Computed values

Calculations on As<sub>2</sub>AuCuSr<sub>4</sub> (space group P4/mmm, tetragonal) (P4/mmm site ordering, fraction of unlike pairs = 67%) with DFT (PBEsol) yield an energy difference ΔE with respect to the P4/mmm arrangement having 100% dissimilar-atom pairs of 71.05 meV/atom.
With vdW-DF-C09, we obtain for CuGa<sub>2</sub>Rh<sub>4</sub>Zn (space group P4/mmm, tetragonal) (P4/mmm site ordering, fraction of unlike pairs = 33%) (remark: doubtful: it includes the strain energy of another functional's geometry) an energy difference ΔE with respect to the P4/mmm arrangement having 100% dissimilar-atom pairs of 27.64 meV/atom.
With HISS, we obtain for GeRh<sub>4</sub>TiZn<sub>2</sub> (space group P4/mmm, tetragonal) (P4/mmm site ordering, fraction of unlike pairs = 67%) (remark: doubtful: it includes the strain energy of another functional's geometry) an energy difference ΔE with respect to the P4/mmm arrangement having 100% dissimilar-atom pairs of 8.057 meV/atom.